DFT results

Calculations on NbOF3 (Imm2) with r2SCAN+rVV10 yield a density of 4.30 g cm⁻³, an E_hull (compound itself excluded from the hull) of 66 meV per atom and a cohesive energy (E_coh) of 5.67 eV atom⁻¹.

Calculations on chalcopyrite SnMgP2 with DFT-PBE yield a formation energy from the elements of -0.3 eV atom⁻¹.

Calculations on La2O2Te (P-3m1) with DFT-r2SCAN yield a net magnetic moment μ of 0.0 μ_B/atom.

Calculations on cubic K3SbTe3 (P2_13, cubic) with HSEsol yield a formation energy from the elements of -0.9 eV atom⁻¹.

In the lab, MnBaF4 (Cmc21) shows a density of 4.72 g/cm³ (orthorhombic, direct measurement). Calculations on orthorhombic MnBaF4 (Cmc2_1, orthorhombic) with DFT-PBE yield a density of 4.49 g cm⁻³, an E_hull (compound itself excluded from the hull) of 0 meV per atom and a cohesive energy (E_coh) of 4.85 eV atom⁻¹.

Calculations on Mg2ScOsO6 (R3) with DFT-r2SCAN yield a calculated smallest direct band-gap energy Eg,dir of 1.52 eV.

Calculations on tetragonal Nb5Eu2O9 (P4/mmm, tetragonal) with DFT-r2SCAN (remark: the magnetic order is undecided) yield a net magnetic moment μ of 0.9 μ_B/atom.

With DFT-r2SCAN, we obtain for Na3Al(BO3)2 (P-3) a formation energy from the elements of -2.5 eV atom⁻¹.

With DFT-r2SCAN, we obtain for cubic FeReHf2 (Fm-3m, cubic) a maximum on-site magnetic moment of 2.14 μB, a spontaneous magnetization of 0.00 T, a magnitude of the spin polarization at the Fermi level of 0.0 % and an energy of the lowest non-ferromagnetic order relative to the ferromagnetic state of -21.2 meV per magnetic atom.

With DFT-r2SCAN, we obtain for orthorhombic Pd2F5 (C222_1, orthorhombic) a maximum altermagnetic spin splitting of 0.21 eV, an average altermagnetic spin splitting of 0.044 eV and a stabilization energy of the best altermagnetic state over the best non-altermagnetic state of 3.1 meV per magnetic atom.

Calculations on MgAuIn (R-3m) with DFT-r2SCAN yield a calculated band gap of 0.0 eV.

With DFT-r2SCAN, we obtain for rhombohedral Gd4KO2N3 (R-3m, rhombohedral) (remark: the magnetic order is undecided) a maximum on-site magnetic moment of 6.93 μB, a spontaneous magnetization of 2.05 T, a magnitude of the spin polarization at the Fermi level of 100 % and an energy of the lowest non-ferromagnetic order relative to the ferromagnetic state of 0.0 meV per magnetic atom.